Simulation summary

PbSn$_{4}$Se$_{5}$ [No. 139], (100) surface, 4.2 Å film by HSE03 → ionization energy 4.97 eV